First-principles data

Crystal  Space group  System  Functional  Result
fcc metallic rhodium  -  (110) facet, 8.0 Å thick layer  DFT (r2SCAN)  electronic DOS in a window of about ±0.2 eV centered on the Fermi energy 1.482 states/eV per atom
Ta2AsP  Imm2, orthorhombic  -  DFT-PBE  electronic DOS in a window of about ±0.2 eV centered on the Fermi energy 0.141 states/eV per atom
Ni2Pd  Immm, orthorhombic  (100) facet, 6.6 Å thick layer  DFT-PBE  electronic DOS in a window of about ±0.2 eV centered on the Fermi energy 1.842 states/eV per atom; spin polarization around the Fermi energy -76.79 %; max. atomic spin moment ms 0.819 Bohr magnetons
CoPd  -  (001) film, about 9 Å thick ({311} on the underlying cubic axes), with Ir for the outermost Pd  DFT-PBEsol  electronic DOS in a window of about ±0.2 eV centered on the Fermi energy 1.425 states/eV per atom; spin polarization around the Fermi energy -41.33 %; max. atomic spin moment ms 1.811 Bohr magnetons
IrPtSi2  P21/m  (001) surface, 6.1 Å film  DFT-PBE  electronic DOS in a window of about ±0.2 eV centered on the Fermi energy 0.386 states/eV per atom
Li3Mg2  C2/m  -  DFT (r2SCAN)  electronic DOS in a window of about ±0.2 eV centered on the Fermi energy 0.402 states/eV per atom
NbVCO  R3m  (11-20) surface, 9.1 Å film  DFT (r2SCAN)  electronic DOS in a window of about ±0.2 eV centered on the Fermi energy 0.576 states/eV per atom
D0a Ni3Mo  -  (100) facet, 6.4 Å thick layer  DFT-PBE  electronic DOS in a window of about ±0.2 eV centered on the Fermi energy 1.056 states/eV per atom
ZrHfCO  R3m, rhombohedral  (11-20) facet, 9.7 Å thick layer  DFT-PBEsol  electronic DOS in a window of about ±0.2 eV centered on the Fermi energy 0.375 states/eV per atom
MoWVSi6  Fmm2, orthorhombic  -  r2SCAN+SOC  electronic DOS in a window of about ±0.2 eV centered on the Fermi energy 0.316 states/eV per atom
CuNiCo  P3m1, trigonal  -  DFT-PBEsol  electronic DOS in a window of about ±0.2 eV centered on the Fermi energy 1.057 states/eV per atom; avg. Fermi velocity vF 3.019 10⁵ m/s; spin polarization around the Fermi energy -67.35 %; max. atomic spin moment ms 1.585 Bohr magnetons
titanium monosilicide (TiSi)  Cmmm, orthorhombic  (010) facet, 4.2 Å thick layer  r2SCAN+rVV10  electronic DOS in a window of about ±0.2 eV centered on the Fermi energy 0.408 states/eV per atom